Task: estimate the r2SCAN ΔSCF on r2SCAN+rVV10 geometries result for a surface Ta atom (bonded to H and 10 Ta; level with the adsorbate-free surface's top heavy atom; one of 2 alike) beside the adsorbed product of the step NH3 → NH2* + H* (NH3 dissociates at a bond to H) on adsorbate-free Ta(110) (adsorbate coverage of 0.81 per nm²) (remark: the product may have lower forms).
Answer: core-level Ta 4f7/2 binding energy (from the Fermi level, calibrated to one measured line) 21.94 eV, core-level Ta 4f7/2 binding-energy shift (relative to the substrate's own line) 0.38 eV, initial-state part of the Ta 4f7/2 shift (relative to the substrate's own line) 0.46 eV and final-state (screening) part of the Ta 4f7/2 shift (relative to the substrate's own line) -0.08 eV

Q: What does HSE06-D3(BJ)//r2SCAN+rVV10 with a CCSD(T) cluster correction give for the etch step (*N)2(*NH)SiF + HF(g) + NH3(g) → (*N)(*NH)SiF2 + *NH + NH3(g) (HF breaking the Si-N back bond (to *N), with NH3 as the proton's relay) on (0001)-oriented β-Si3N4 capped with F and NH at respective areal densities of 6.0 and 6.0 per nm² (1.50 nm² supercell) (remark: r2SCAN+rVV10 missed its lab check on barriers; a better way to the gas may need less)?
A: The overall barrier (largest rise from any state to a later one, desorption included) is 1.28 eV.